Simulation summary

Within optB88-vdW//rev-vdW-DF2, the surface reaction CHNH2_ads → NH2_ads + CH_ads over Ru(0001) (remark: the same calculation in rev-vdW-DF2 missed its lab check) is found to have a reaction barrier measured from the adsorbed reactant of 0.89 eV.
the surface reaction Mo(CH2CHCHCH2)(CH2CHCHCH)_ads → Mo(CH2CHCHCH2)_ads + CH2CHCHCH_ads over Mo(110) was studied in r2SCAN+rVV10//rev-vdW-DF2 (remark: the same calculation in rev-vdW-DF2 missed its lab check), where its reaction barrier measured from the adsorbed reactant equals 0.86 eV.